First-principles data

With r²SCAN+rVV10, we obtain for Mg2HgTe3 [P3m1, no. 156] a ΔH_f of -0.7 eV per atom.
Calculations on InGeBr3 [R3c, no. 161] with r²SCAN+rVV10 yield a ΔH_f of -0.6 eV per atom.
Calculations on NaSrBiF6 [P3, no. 143] with DFT (LDA) yield a ΔH_f of -3.3 eV per atom.
Calculations on Fe2RuSi [F-43m, no. 216] with DFT-r2SCAN yield a ΔH_f of -0.3 eV per atom.
With r²SCAN+rVV10, we obtain for LiCa4B3N6 [Im-3m, no. 229] a ΔH_f of -1.4 eV per atom.
Calculations on NaBaSi2O6 [Fm-3m, no. 225] with DFT-r2SCAN yield a ΔH_f of -2.4 eV per atom.
With DFT-r2SCAN, we obtain for Lu2TiO5 [P-1, no. 2] a ΔH_f of -3.7 eV per atom.
Calculations on CaZr2TiN4 [Cmmm, no. 65] with DFT-r2SCAN yield a ΔH_f of -1.8 eV per atom.
Calculations on BiAl(BO3)2 [R-3, no. 148] with DFT-r2SCAN yield a ΔH_f of -2.5 eV per atom.
Calculations on Cr3BN [Cmcm, no. 63] with DFT-PBEsol yield a ΔH_f of -0.5 eV per atom.
Calculations on MnP [P63/mmc] with DFT-r2SCAN yield a ΔH_f of -0.6 eV per atom. Measurements on MnP (phase not stated) find a formation enthalpy of -96.3 kJ/mol (298 K, relative to white phosphorus).
Calculations on Li4Zn3Si [P-6m2, no. 187] with r²SCAN+rVV10 yield a ΔH_f of -0.2 eV per atom.
With r²SCAN+rVV10, we obtain for CsTiOF3 [P31m] a ΔH_f of -3.5 eV per atom.
With DFT-r2SCAN, we obtain for DyPt3Ga2 [P63/mmc, no. 194] a ΔH_f of -1.0 eV per atom.
Calculations on GeRuTe [P21/c] with DFT-r2SCAN yield a ΔH_f of -0.3 eV per atom.
Calculations on LiReO4·H2O [P-1, no. 2] with DFT-r2SCAN yield a ΔH_f of -1.7 eV per atom. In experiments on LiReO4(H2O) (phase not stated), the formation enthalpy is -324.9 kcal/mol (298 K).